Calculated properties

Calculations on the first transition state in the aqueous cleavage of the In-O bond of In(OH)2(H2O)-OIn(OH)2(H2O) (a cluster model of In2O3) by F⁻ (3 further explicit waters, etchant at 1 mol/L, a path on which the metal first binds the new group; at this point: In-F forms) with B3LYP-D4/C-PCM yield an In(central)–O(leaving) bond length of 2.114 Å, a magnitude of the unstable-mode frequency of 100 cm-1, a forming In–F bond distance of 2.940 Å and a bond angle between the attacking and departing groups of 81 degrees.
With ωB97X-D3(BJ), we obtain for the gas-phase formation of In(CH3O)(CH3)2 and CH4 from In(CH3)3 and CH3OH by protonolysis a newly formed In–O bond distance in product 1 of 2.00 Å, a Mayer bond order of the new In-O bond in the first product of 0.88, a Hirshfeld stockholder charge on the first product's indium atom of 0.66 e, a distance between the newly bonded H and C atoms in the second product of 1.10 Å and a second-product Mayer bond order for the newly created H–C bond of 1.00.